DFT results

hexagonal Ti5Si3 (P63/mcm), vacancy-mediated migration of Ta, on Ti's site, paired with a vacancy of Ti by r2SCAN -> magnetic moment of Ta (at the transition state) 0.03 μB, relaxation volume (at the transition state) 4.2 Å³, shortest Ta-Si distance (at the transition state) 2.55 Å, shortest Ta-Ti distance (at the transition state) 2.67 Å